First-principles data

| formula | symmetry | expt. | theory | result |
|---|---|---|---|---|
| Er3ReSi2 | P63/mcm | - | DFT-r2SCAN | D_calc 8.93 g/cm3; N(EF) 0.469 per eV per atom |
| KLi(N3)2 | C2/m, No. 12 | - | DFT-r2SCAN | D_calc 1.86 g/cm3; energy relative to the most stable decomposition products 84 meV atom⁻¹; cohesive energy (E_coh) 4.01 eV/atom |
| CuFe2O4 | Cm, No. 8 | CuFe2O4 (phase not stated): density = 5.35 g/cm³ (X-ray density) | DFT-r2SCAN | D_calc 5.41 g/cm3; N(EF) 0.112 per eV per atom |
| CaRuSi | P4/nmm, No. 129 | - | r²SCAN+rVV10 | D_calc 4.74 g/cm3; energy relative to the most stable decomposition products -60 meV atom⁻¹; cohesive energy (E_coh) 5.28 eV/atom; N(EF) 0.34 per eV per atom |
| SrPt4Si4 | P42/nmc, No. 137 | - | DFT-r2SCAN | D_calc 10.63 g/cm3; cohesive energy (E_coh) 5.53 eV/atom; N(EF) 0.27 per eV per atom |
| Gd2Mn2Cl | R-3m, No. 166 | - | DFT-PBE | D_calc 6.35 g/cm3; energy relative to the most stable decomposition products 26 meV atom⁻¹; cohesive energy (E_coh) 3.93 eV/atom; N(EF) 0.46 per eV per atom |
| CoO | P1, No. 1 | CoO (cubic, Fm-3m): density = 6.45 g/cm³ (298 K) | r²SCAN+U | D_calc 6.42 g/cm3; energy relative to the most stable decomposition products 22 meV atom⁻¹ |
| Ar4CsKTe | P-6m2, No. 187 | - | DFT-r2SCAN | D_calc 2.68 g/cm3; energy relative to the most stable decomposition products 143 meV atom⁻¹; cohesive energy (E_coh) 0.96 eV/atom |
| BaFeO3 | I4/mmm, No. 139 | BaFeO3 (perovskite type): density = 6.303 g/cm³ (X-ray cell volume) | DFT-r2SCAN | D_calc 6.45 g/cm3; energy relative to the most stable decomposition products 58 meV atom⁻¹; cohesive energy (E_coh) 5.25 eV/atom; N(EF) 0.11 per eV per atom |
| Bi2MnO3F3 | P21, No. 4 | - | r²SCAN+rVV10 | D_calc 8.01 g/cm3; energy relative to the most stable decomposition products 43 meV atom⁻¹; cohesive energy (E_coh) 4.35 eV/atom |
| CoVO3(PO4) | P21, No. 4 | - | r²SCAN+U | D_calc 3.31 g/cm3; energy relative to the most stable decomposition products 162 meV atom⁻¹ |
| VMo3O6 | R3, No. 146 | - | r²SCAN+U | D_calc 6.25 g/cm3; energy relative to the most stable decomposition products 11 meV atom⁻¹ |
| delta-TaN | Fm-3m | density = 15.6 g/cm³ (δ, fcc); TaN (hexagonal, P-62m): cohesive energy = 7.8 eV per atom (atomization enthalpy at 298 K, thermochemical cycle) | DFT-r2SCAN | D_calc 15.24 g/cm3; cohesive energy (E_coh) 7.33 eV/atom; N(EF) 0.365 per eV per atom |
| tetragonal Mg2CoH5 | - | density = 2.82 g/cm³ | r²SCAN+rVV10 | D_calc 2.96 g/cm3; energy relative to the most stable decomposition products -60 meV atom⁻¹; cohesive energy (E_coh) 2.85 eV/atom |
| Zr2Re3Co | R-3m, No. 166 | - | DFT-r2SCAN | D_calc 13.33 g/cm3; cohesive energy (E_coh) 6.82 eV/atom; N(EF) 0.677 per eV per atom |
| AgF | P63/mmc, No. 194 | AgF (Fm-3m): density = 7.076 g/cm³ (293 K), cohesive energy = 136 kcal/mol, or 2.95 eV per atom (six-coordinate structure) | DFT-r2SCAN | D_calc 7.34 g/cm3; energy relative to the most stable decomposition products 29 meV atom⁻¹; cohesive energy (E_coh) 3.00 eV/atom |